Calculated properties

(110)-oriented tetragonal MgVCo₂ surface (space group P4/mmm), thickness t = 4.0 Å by PET-OMat-S (machine-learned potential) => γ_surf 1.80 J/m2
(100)-oriented monoclinic FePd₂Ni₆ surface (space group C2/m), thickness t = 10.2 Å by MS-PBEl (remark: doubtful: it includes the strain energy of another functional's geometry) => γ_surf 2.51 J/m2
(001)-oriented orthorhombic SrCuS₂ surface (space group Cmcm), thickness t = 4.5 Å by PBEsol => γ_surf 0.61 J/m2
MgRhCoSi (space group F-43m), (110) surface, 8.2 Å film by r2SCAN => γ_surf 1.61 J/m2
TaSi2C3 (space group Cmc21), (110) surface, 9.8 Å film by SevenNet-l3i5 (machine-learned potential) => γ_surf 2.15 J/m2
(001)-oriented monoclinic Ag₂Cu₃Al₂ surface (space group C2/m), thickness t = 6.9 Å by PBEsol => γ_surf 1.27 J/m2
(11-20)-oriented rhombohedral Ba₂NiZn surface (space group R3m), thickness t = 8.7 Å by r²SCAN+rVV10 => γ_surf 0.59 J/m2
Tl2Cu2SnSe4 (space group Fmm2), (110) surface, 8.0 Å film by LDA (remark: doubtful: it includes the strain energy of another functional's geometry) => γ_surf 0.25 J/m2